Task: estimate the RPBE result for a 2D sheet of VS2.
Answer: E_vac − E_VBM 5.8 eV

Q: What does rev-vdW-DF2 give for a 2D sheet of SnS2?
A: The E_vac − E_VBM is 6.9 eV.

Task: estimate the GGA-PBE result for a sheet of ScSbSTe2 (remark: doubtful).
Answer: E_vac − E_VBM 5.6 eV

Task: estimate the GGA-PBEsol result for a 2D sheet of GaTe.
Answer: E_vac − E_VBM 5.3 eV

Q: What does HSE06@PBE give for a 2D sheet of GeSe (+1.5% biaxial strain in its plane)?
A: The E_vac − E_VBM is 5.0 eV.

Q: What does GGA-PBE give for a 2D sheet of Ge2MoCrTe6 (-1% biaxial strain in its plane)?
A: The E_vac − E_VBM is 4.9 eV.

Task: estimate the WC result for a 2D sheet of SnSSe (remark: doubtful).
Answer: E_vac − E_VBM 5.9 eV

Q: What does GGA-PBE give for a 2D sheet of Sb2SeTe2 (+2.25% biaxial strain in its plane) (remark: doubtful)?
A: The E_vac − E_VBM is 5.6 eV.

Q: What does GGA-PBE give for a 2D sheet of MoSSe (remark: doubtful)?
A: The E_vac − E_VBM is 6.0 eV.

Task: estimate the HSE06@PBE result for a 2D sheet of WSSe (-2.4% biaxial strain in its plane) (remark: doubtful).
Answer: E_vac − E_VBM 5.9 eV

Task: estimate the PBE+D3(BJ) result for a 2D sheet of Ga6Te3Se2S (remark: doubtful).
Answer: E_vac − E_VBM 5.4 eV

Task: estimate the HSE result for a sheet of AuCl (-1% biaxial strain in its plane).
Answer: E_vac − E_VBM 6.5 eV

Q: What does optB86b-vdW give for a 2D sheet of HfTiS2Se2 (-0.8% biaxial strain in its plane)?
A: The E_vac − E_VBM is 5.7 eV.

Q: What does DFT-LDA give for a 2D sheet of Sb2SSeTe (+3% biaxial strain in its plane) (remark: doubtful)?
A: The E_vac − E_VBM is 5.3 eV.

Task: estimate the HSE06@PBE result for a 2D sheet of Al4TeSe2S (+1.5% biaxial strain in its plane) (remark: doubtful).
Answer: E_vac − E_VBM 6.1 eV

Task: estimate the optB88-vdW result for a 2D sheet of Hf3S5Se (remark: doubtful).
Answer: E_vac − E_VBM 6.2 eV

Task: estimate the SCAN result for a 2D sheet of TiSnS4.
Answer: E_vac − E_VBM 6.8 eV

Task: estimate the GGA-PBE result for a sheet of ZrMoS4 (+1% biaxial strain in its plane).
Answer: E_vac − E_VBM 6.2 eV

Q: What does HSEsol give for a 2D sheet of SnBrI (on the lattice of PbBrI) (remark: doubtful)?
A: The E_vac − E_VBM is 6.6 eV.

Q: What does PBE+D3(BJ) give for a 2D sheet of Cd2ZnCl6 (on the lattice of Mg2ZnCl6)?
A: The E_vac − E_VBM is 7.6 eV.

Task: estimate the PBE0@PBE result for a 2D sheet of Sn2ZrPtS4Se4 (+3% uniaxial strain in its plane, at right angles to a shortest lattice vector, other dimensions held).
Answer: E_vac − E_VBM 6.8 eV

Q: What does DFT-LDA give for a sheet of GeS (on the lattice of SnS)?
A: The E_vac − E_VBM is 5.5 eV.

Task: estimate the r²SCAN result for a sheet of W2Se3Te (remark: doubtful).
Answer: E_vac − E_VBM 5.4 eV

Task: estimate the GGA-PBE result for a sheet of In4TeSeS2 (+2% uniaxial strain in its plane, at right angles to a shortest lattice vector) (remark: doubtful).
Answer: E_vac − E_VBM 5.9 eV